Calculated properties

We ran HSE06+D3 on a sheet of monoclinic ZrPt2S6 [C2/m] (1-layer slab) and found that its electron affinity is 4.50 eV.
When cadmium-site zinc in trigonal Na2CdSTe [P3m1] (1 out of 9) is calculated with r²SCAN, the substitution energy is 0.04 eV.
We ran LDA on lead-site antimony (site 1 of 2) in monoclinic MgPb4S5 [C2/m] (1 out of 12) (remark: doubtful: it includes the strain energy of another functional's geometry) and found that its substitution energy is 1.48 eV.
We ran r²SCAN on neutral fluorine in an interstitial position in copper cobaltite spinel (supercell of 28 atoms) and found that its largest shift of a host atom is 0.093 Å.
We ran r²SCAN on a (0 0 1)-oriented surface of orthorhombic Ca2SiS4 (calcium thiosilicate) [Fddd] (film 11.2 angstroms in thickness) and found that its electron affinity is 3.17 eV.
When hexagonal WRh3(10-11) [P63/mmc] (film 15.9 angstroms in thickness) is calculated with GGA-PBEsol, the surface energy is 3.27 J/m².
We ran r2SCAN+rVV10 on trigonal WMo2VTe8 [P3m1] and found that its calculated gap between filled and empty levels is 0.109 eV.
We ran GGA-PBEsol on a neutral tantalum antisite on the iridium site in tetragonal Hf2TaIr [P4/mmm] (32-atom host supercell, chemical potentials taken from the elemental phases) and found that its formation energy is 2.47 eV.